Computed values

[transition-state theory on HSE06-D3(BJ)//r2SCAN+rVV10] clean, unfunctionalized surface of amorphous HfO2, RuO4 adsorbed, 1.19 nm² cell (remark: not checked against measurements; one patch of a glass that a learned potential made): Arrhenius E_des for intact molecular desorption at 250 °C = 1.15 eV, log10 of the rate coefficient for molecular desorption in s⁻¹ at 150 °C = 3.4, log10 of the rate coefficient for molecular desorption in s⁻¹ at 250 °C = 6.0, log10 of the rate coefficient for molecular desorption in s⁻¹ at 350 °C = 7.8, log10 of the rate coefficient for molecular desorption in s⁻¹ at 450 °C = 9.1
[r2SCAN+rVV10] H-terminated Si(100)-(2×1), one H per surface dimer atom, reaction Mo(cht)(CO)3 → Mo(cht)(CO)2* + CO (Mo(cht)(CO)3 = tricarbonyl(cycloheptatriene)molybdenum), 1.18 nm² cell (remark: not checked against measurements): reaction energy with the products still adsorbed, referenced to the separated reactants = 0.53 eV, energy of the separated products relative to the separated reactants = 0.64 eV, energy required to desorb the gaseous product = 0.11 eV
[rev-vdW-DF2] Mo(NH2)(HF)F adsorbed on Mo/N-terminated β-Mo2N(001) (remark: this method missed its lab check): formation energy w.r.t. Mo(s) + HF(g) + NH3(g) + H2(g) = -2.18 eV
[transition-state theory on rev-vdW-DF2//r2SCAN+rVV10] clean ruthenium (0001) surface, reaction HfI4 → HfI3* + I* at a full inhibitor layer of aniline (bound by aniline → C6H6N* + ½ H2; 1.9 per nm²), less one molecule per cell,, 1.57 nm² cell, gas at 10 Pa (remark: not checked against measurements; other bonds change too; with estimated vibrations): Arrhenius activation energy of the surface reaction starting from the adsorbed state at 250 °C = 0.11 eV, decadic logarithm of the rate coefficient in s⁻¹ for reaction out of the adsorbed state at 250 °C = 12.0, log10(k_rev/s⁻¹) at 250 °C = 11.5, log₁₀ of the forward reaction rate per surface site (s⁻¹) at 250 °C, back reaction ignored = 3.9
[B2GP-PLYP-D3(BJ)//ωB97X-D3(BJ)] the gas-phase dissociative ionization e⁻ + ZrF(NMe2) → Zr(NMe2)⁺ (rearranged) + F + 2 e⁻ (remark: not checked against measurements; a ground state's spin is unsure): reaction threshold energy from thermochemistry at 0 K = 12.33 eV
[optB88-vdW//rev-vdW-DF2] SiH3I adsorbed on Ni/Si-terminated NiSi(010) (axes b < a < c) (remark: the same calculation in rev-vdW-DF2 missed its lab check on binding energies; some starts fell apart, so it may be short-lived): adsorption free energy in the harmonic approximation at 200 °C and 10 Pa = 0.21 eV, adsorption free energy in the harmonic approximation at 300 °C and 10 Pa = 0.47 eV, adsorption free energy in the harmonic approximation at 400 °C and 10 Pa = 0.73 eV
[PBEsol at r2SCAN's lattice] monoclinic ZrO2 [P21/c], interstitial H next to interstitial H, charge 0, C1 symmetry, local vibrational mode: the highest of 4, mainly a stretch of H-H: wave number within the harmonic approximation = 3944 cm-1
[PBEsol] rutile-type TiO2 with 2 La on the Ti sublattice and 2 F on the O sublattice per 8-formula-unit cell, lowest arrangement found, stress-free, space group P1, the ideal rutile cell's axes a ≤ b, single domain at 0 K and fixed strain (remark: the same calculation in r2SCAN+rVV10 missed its lab check; the rutile cell is partly reconstructed; undoped rutile TiO2 comes out much too soft): lowest principal value of the static dielectric constant κ = 13.3, intermediate principal value of the static permittivity tensor = 43.9, highest principal value of the static permittivity tensor = 46.6
[LDA] layered perovskite Ca3Ti2O7 (remark: the same calculation in r2SCAN+rVV10 missed its lab check; the cell is polar, so this may be a frozen ferroelectric's response): static dielectric constant ε_0 (at 0 K) = 58.5
[HSE06] an O vacancy near the interface of amorphous Al2O3 on β-Ga2O3(-201), 5.4 Å into the amorphous Al2O3 from interface 2, at a site bonded to 3 Al (remark: one site in one model; this method missed its lab check): isotropic Al-27 hyperfine coupling constant of the atom with the largest spin density, charge state +1 = 1067.7 MHz
[LAK on r2SCAN geometries] amorphous Ga-Zn oxide (Ga:Zn = 1:2), O atom (bonded to 4 Zn at 1.94 to 2.12 Å), defect-free, quenched sample 1 (remark: such values missed their lab check; a learned potential made the glass): ¹⁷O quadrupole coupling constant (C_Q) = 4.65 MHz
[HSE06 (relaxed in HSE06)] O-site F dopant in amorphous InGaZnO (In/Ga/Zn = 3/1/2), at an O site originally bonded to Ga at 1.85 Å, Zn at 2.02 Å, Zn at 2.05 Å, In at 2.11 Å (remark: a learned potential made the glass; not checked against measurements; one site in one model; the ion has left its site, so it's more like an interstitial near a neutral vacancy; includes a lasting rearrangement of the glass): transition level (1+/1-) below E_c = -0.74 eV